Simulation summary

AM05 predicts that Hf2RhCu3 (P4mm, #99) (pressurized to 16 GPa) has an electronic density of states near the Fermi level (within about 0.2 eV) of 0.482 states/eV per atom. PBEsol predicts that Hf2ScN (P63/mmc, #194) (+2.4% uniaxial deformation along [11-20]) has an electronic density of states near the Fermi level (within about 0.2 eV) of 1.018 states/eV per atom, a strain energy of 6.405 meV/atom and a σ (uniaxial, tension positive) of 5.012 GPa. WC gives ZrTaV4 (F-43m, #216) a volume of 15 Å³/atom. PBEsol predicts that Sc2HfSe4 (Cmmm, #65) (lattice fixed to that of Sc2HfS4) has an electronic density of states near the Fermi level (within about 0.2 eV) of 0.404 states/eV per atom.